Simulation summary

- α-quartz SiO2 (space group P3221), F on O's site next to interstitial H, charge 0, C1 symmetry, local vibrational mode: the highest of 4, mainly a stretch of Si-H: r2SCAN meta-GGA harmonic wavenumber 2512 cm-1, harmonic wavenumber (D in place of the defect's H) 1803 cm-1, harmonic wavenumber (³⁰Si in place of ²⁸Si at a Si 1.44 Å from the defect's H) 2510 cm-1
- diamond cubic silicon (space group Fd-3m, cubic), Au_Si-B_Si associate, charge 0, Cs but nearly C3v symmetry, local vibrational mode: the 2nd highest of 2: HSE06 at r2SCAN's lattice (remark: the ground state's spin is unsure; another spin is lower in r2SCAN) harmonic wavenumber (64-site cell, one k-point) 648 cm-1